ZnTiSc2N in P4/mmm, #123; LDA; density of states within about 0.4 eV of the Fermi level: 0.632 states/eV per atom
CuIn2SbSe2 in F222; HSE06; calculated band gap: 0.2 eV
orthorhombic barium vanadium sulfide (010) surface, 5.7 Å thick; PBEsol+DMFT; largest lasting moment of a d shell in the paramagnet: 0.779 μB; largest instantaneous moment of a d shell: 1.833 μB; mass enhancement of the quasiparticles: 1.802
Ru7Ir3 in P-6m2, Fe substituting for Ru (site 4 of 4), 4.76% Fe; PBEsol; density of states within about 0.4 eV of the Fermi level: 0.887 states/eV per atom; spin polarisation near the Fermi level: 1.53 %; largest spin moment on one atom: 1.637 μB
GaFe3Si2 in P6/mmm, #191, neutral gallium on the silicon site, relative to the pure elements, supercell of 36 atoms; PBEsol; formation energy: 0.7 eV
VTi2O6 in C222, #21, indium on the vanadium site, sublattice concentration 1/4; PBEsol; substitution energy: 2.3 eV
Ga7P3As3Sb in Cm, #8, neutral phosphorus on the arsenic site (site 2 of 3), relative to the pure elements, supercell of 42 atoms; LDA (remark: doubtful: it includes the strain energy of another functional's geometry); formation energy: -0.1 eV
ordered In0.8Ga0.2P0.8As0.2 (100) surface in I-4m2, #119, 6.2 Å thick; vdW-DF2; ionization energy: 5.3 eV
Cu4PdSr2Sb3 in P-4m2, #115, neutral interstitial strontium, supercell size: 30 atoms; HSE06; density of states within about 0.4 eV of the Fermi level: 0.206 states/eV per atom
TaO2F in Ima2, V substituting for Ta, 1 in 8; r²SCAN (remark: doubtful: it includes the strain energy of another functional's geometry); substitution energy: 2.6 eV
Mo2CeCSi2 in P4/mmm, #123, gallium on the silicon site, sublattice concentration 1/8; r²SCAN; lattice constant a: 4.214 Å; lattice constant c: 5.361 Å; mean distance from the doped site to its 5 nearest neighbours: 2.595 Å; change in volume per atom: 0.622 %
Hf2VCN2 in P3m1; SG4 (remark: doubtful: it includes the strain energy of another functional's geometry); formation energy: -1.4 eV per atom